| Crystal | Symmetry | System | Theory | Remark | Result |
|---|---|---|---|---|---|
| Si3C | P3m1, No. 156 | at 20 GPa | DFT (PBEsol) | - | density of states within about 0.2 eV of the Fermi energy 0.290 states/eV per atom; mean Fermi velocity ⟨v_F⟩ 9.298 10⁵ m/s; unscreened plasma energy averaged over polarisation directions 8.449 eV; bare in-plane plasma frequency ω_p,ab 8.816 eV; Drude plasma energy ħω_p along the c axis 7.663 eV; mean ρ_0 × λ over crystal directions 7.815 10⁻¹⁶ Ω m² |
| Hf2CrIn | P4/mmm | +2.4% uniaxial strain along [100], other dimensions held | rev-vdW-DF2 | - | density of states within about 0.2 eV of the Fermi energy 0.738 states/eV per atom; mean Fermi velocity ⟨v_F⟩ 3.101 10⁵ m/s; elastic strain energy 6.563 meV per atom; uniaxial stress (+ tensile, − compressive) 4.607 GPa |
| Ba2IrO4 | I4/mmm, No. 139 | - | DFT-LDA | - | density of states within about 0.2 eV of the Fermi energy 0.497 states/eV per atom |
| HfScZnGa | I-4m2, No. 119 | on the lattice of HfTiZnGa | MS-B86bl | - | density of states within about 0.2 eV of the Fermi energy 0.695 states/eV per atom; mean Fermi velocity ⟨v_F⟩ 3.662 10⁵ m/s |
| Mg2La2Pd | I4/mmm, No. 139 | - | HSE06 hybrid DFT | doubtful | density of states within about 0.2 eV of the Fermi energy 0.665 states/eV per atom |
| AuSnIn2 | Pm, No. 6 | on the lattice of AuAgIn2 | HSE06 hybrid DFT | - | density of states within about 0.2 eV of the Fermi energy 0.325 states/eV per atom; mean Fermi velocity ⟨v_F⟩ 11.35 10⁵ m/s |
| W3Mo | Cmcm | - | HSE06 hybrid DFT | - | density of states within about 0.2 eV of the Fermi energy 0.363 states/eV per atom |
| RuIrNiAl3 | P3m1 | - | r2SCAN meta-GGA | - | density of states within about 0.2 eV of the Fermi energy 0.424 states/eV per atom; unscreened plasma energy averaged over polarisation directions 4.563 eV; bare in-plane plasma frequency ω_p,ab 4.540 eV; Drude plasma energy ħω_p along the c axis 4.607 eV; mean ρ_0 × λ over crystal directions 14.36 10⁻¹⁶ Ω m²; in-plane ρ_0 × λ (⊥ c) 14.01 10⁻¹⁶ Ω m² |